Within RPBE, Cl at a vacancy trap site in nickel [Fm-3m] (ferromagnetic, Cl next to 12 Ni) is found to have a net Bader charge of chlorine of -0.53 e, a volume of the Cl atom's Bader basin of 14.3 Å3, a Cl magnetic moment of 0.07 μB and a net magnetic moment change vs. the perfect lattice of -1.0 μB. Within HSE06 on r²SCAN geometries, an O atom (bonded to 1 In, 1 Ga and 2 Zn; 3.32 Å from the defect) at an O vacancy (charge +2; the missing O was bonded to 1 In, 1 Ga and 1 Zn; nearest metals Zn at 2.0 Å, Ga at 2.5 Å, In at 2.5 Å, Zn at 3.2 Å and Ga at 3.6 Å) in amorphous In-Ga-Zn-O (In:Ga:Zn = 4:2:3) (remark: such values missed their lab check; a learned potential made the glass) is found to have a ¹⁷O quadrupolar coupling constant C_Q of 3.61 MHz. Within HSE06, tellurium at the oxygen position in monoclinic zirconia [P2<sub>1</sub>/c] (on the O site with 3 Zr neighbours at a mean 2.09 Å, net spin 0 μB at charge 0 and 1 μB at charge -1) (remark: the host also self-traps holes; such energies were too low in their lab check) is found to have a vertical optical emission energy, defect to valence band, charge -1 before capture of 4.07 eV. Within r2SCAN, an In atom (bonded to 5 O and 1 H; to 6 O without the defect; 1.92 Å from the defect) at an O vacancy holding one H (charge +1; as H on metal; the missing O was bonded to 2 In, 1 Ga and 1 Zn; nearest metals Ga at 1.8 Å, In at 2.1 Å, Zn at 2.5 Å, In at 2.5 Å and In at 3.6 Å) in amorphous In-Ga-Zn-O (In:Ga:Zn = 2:3:1) (remark: not checked against measurements; a learned potential made the glass; without the cell's charged background, about 0.2 eV higher per unit of positive charge; with the core hole its sign may differ) is found to have a ΔE<sub>B</sub>(In 1s, initial state) with respect to the pristine-film In average of 0.59 eV and a change in the atom's initial-state In 1s binding energy on introducing the defect of 0.43 eV. An In atom (bonded to 5 O; 2.58 Å from the defect) at an O vacancy holding two H (charge +2; as one H on metal and a hydroxyl; the missing O was bonded to 4 In; nearest metals In at 2.0 Å, In at 2.3 Å, In at 2.4 Å, In at 2.7 Å and In at 3.6 Å) in amorphous In-Ga-Zn-O (In:Ga:Zn = 2:1:1) was studied in r2SCAN (remark: not checked against measurements; a learned potential made the glass; without the cell's charged background, about 0.2 eV higher per unit of positive charge; with the core hole its sign may differ), where its ΔE<sub>B</sub>(In 1s, initial state) with respect to the pristine-film In average equals -0.21 eV and its change in the atom's initial-state In 1s binding energy on introducing the defect equals 0.22 eV. the gas-phase reaction NiBr2 → NiBr + Br was studied in ωB97M(2)//PBE0-D3(BJ), where its bond dissociation enthalpy at 298 K equals 289.6 kJ mol⁻¹. one Ca atom on free-standing graphene with a divacancy whose 4 rim atoms are each terminated by one H was studied in HSE06+rVV10 on r²SCAN+rVV10 geometries (remark: the same calculation in r2SCAN+rVV10 missed its lab check), where its E<sub>bind</sub> at the most favourable binding site, free-atom reference, positive when bound equals 1.33 eV, its E<sub>TS</sub> − E<sub>free</sub> atom for penetration through the sheet equals 1.04 eV, its energy at the global minimum site vs. adatom on the pristine sheet equals -0.43 eV and its E<sub>TS</sub> for penetration vs. adatom on the pristine sheet equals 1.94 eV. polar orthorhombic (Pca21) HfO2 with Y on 6.25% of the cation sites and Ta on 6.25% of the cation sites ((001) film at 0% biaxial strain, one quasi-random Hf28Y2Ta2O64 cell, single domain, axis 1 the long one and 3 along the polarization as counted from fluorite) was studied in r²SCAN+rVV10, where its e33 (clamped-ion) equals 0.62 C/m², its internal-strain contribution to the piezoelectric constant e33 equals -2.05 C/m² and its clamped-ion elastic constant C33 equals 451 GPa.